Simulation summary

Sr-In-Sn compound Sr₂InSn in Fm3̄m; DFT-HSE06; average DOS within approximately ±0.4 eV of the Fermi level 0.525 states/eV per atom